Calculated properties

* MgScNi in P31m, #157, Co dopant on a Ni site (CoNi) (9-fold site), sublattice concentration 1/9: HSE06 density of states within about 0.4 eV of the Fermi level 0.609 states/eV per atom
* Ba2As (110) surface in Fm-3m, #225, 10.9 Å thick layer: r2SCAN+SOC work function 2.4 eV
* PtAs (10-10) surface in P6_3/mmc, #194, 6.7 Å thick layer: HISS computed band gap 0.0 eV
* TaNbCN in P3m1, (11-20) surface, 6.0 Å film: r2SCAN density of states within about 0.2 eV of the Fermi level 0.574 states/eV per atom
* NbPdZn2, (110)-oriented film, film thickness ~8 Å, plane indexed on the ordered lattice, Ti replacing the outermost Nb atoms: PBEsol mean distance to the nearest neighbour 2.618 Å, height between the outermost atoms 6.077 Å, distance from a replaced site to the nearest atom of the rest of the film 2.692 Å
* TaMnIr2 in P4/mmm, #123, Au dopant on an Ir site (AuIr), sublattice concentration 1/16: PBEsol density of states within about 0.4 eV of the Fermi level 0.715 states/eV per atom, spin polarisation near the Fermi level -25.11 %, net spin moment of the cell 13.85 μB, largest spin moment on one atom 2.263 μB
* HgZn4S3Te2 in R3m, (11-20) surface, 4.1 Å film: HSE12 ionization potential 6.5 eV
* CrPt3 (0001) surface in P6_3/mmc, #194, 11.2 Å thick layer: r2SCAN+rVV10 density of states within about 0.2 eV of the Fermi level 1.258 states/eV per atom, spin polarisation near the Fermi level 45.09 %, largest spin moment on one atom 3.577 μB